Computed values

a-SiO2 (4.1 OH/nm²), band of the bend of CH bonded to two C (the 3rd highest in wavenumber of 6 such; 2 modes per cell) at the reacting site after the step O-H* + SiPh(OMe)3 → O-SiPh(OMe)2* + MeOH, cell area 1.5 nm² | rev-vdW-DF2 (remark: not checked against measurements; one small patch, and a learned potential made the glass; the product may have lower forms) | absolute IR intensity A per cell (E-field perpendicular to the surface): 0.0 km/mol
clean Ru(0001) surface, band of the symmetric Si-C stretch of CH3 bonded to Ru and Si (mixed with the skeletal bend at Ru bonded to C, 9 Ru and Si; one mode per cell) at the reacting site before the step Cl* + SiMe3* → SiMe3Cl (earlier: SiMe3Cl dissociates at its bond to Cl), cell area 1.0 nm² | r2SCAN+rVV10 (remark: not checked against measurements) | absolute IR intensity A per cell (E-field perpendicular to the surface): 1.6 km/mol
elemental silicon-I, Cl in an interstitial position (Cl_{i}) | DD-RSH-CAM + a hydrogenic model with r2SCAN's band mass (remark: a lower state may be missing; this method missed its lab check) | E(1+/0) - E_VBM: 1.06 eV | donor ionization energy (1+/0): 0.03 eV
CCO adsorbate on Cu(111) | RPBE//rev-vdW-DF2 (remark: the same calculation in rev-vdW-DF2 missed its lab check) | formation energy referenced to gas-phase CH4, H2O and H2: 4.35 eV
gaseous RuI(CO)4, name: tetracarbonyliodoruthenium | ωB97M-V//ωB97X-D3(BJ) | 2S+1 (ground state): 2
amorphous GaZnO_x (Ga/Zn = 1/2), O atom (neighbours Ga at 1.86 Å (which has 4 O), Zn at 2.01 Å (3 O), Zn at 2.05 Å (4 O), Zn at 2.15 Å (4 O); 2.57 Å from the defect) at an O vacancy holding one H (charge -1; as H on metal; the missing O was bonded to 1 Ga and 3 Zn; nearest metals Zn at 1.5 Å, Zn at 1.6 Å, Zn at 1.8 Å, Zn at 2.0 Å and Zn at 3.3 Å) | LAK on r2SCAN geometries (remark: such values missed their lab check; a learned potential made the glass; metals trap two of the electrons, and in HSE06 such forms are almost never as stable as charge +1) | C_Q(¹⁷O): -2.40 MHz | asymmetry parameter η of the electric field gradient tensor: 0.18
AlMe3 adsorbed on GaN(0001), with three F for every four top Ga atoms, non-dissociative adsorption, θ = 0.95 nm⁻² | RPBE-D3//r2SCAN+rVV10 (remark: not checked against measurements; the slab has an unscreened polarization field; counts from the monomer, though the vapour can be largely dimers; at best metastable, as a reacted form is lower in r2SCAN+rVV10; a bond of the surface opens) | adsorbate binding energy Eb (more negative = stronger binding): -2.94 eV
silicon–lead neutral-atom pair in isolation, for the lowest state found, signed by the polarity of the lead end | scalar-relativistic r2SCAN | net electric dipole at a pair distance of 0.6 Å: -0.43 D | net electric dipole at a pair distance of 0.7 Å: -1.81 D | net electric dipole at a pair distance of 0.8 Å: -0.94 D | net electric dipole at a pair distance of 0.9 Å: 0.00 D | net electric dipole at a pair distance of 1 Å: 0.26 D | net electric dipole at a pair distance of 1.1 Å: 0.34 D